DFT results

| Crystal | Space group | Case | Theory | Calculated smallest direct gap [eV] |
|---|---|---|---|---|
| Ag4FCl3 | P4/mmm | -0.5% biaxial strain in the (110) plane | PBE+D3(BJ) | 2.024 |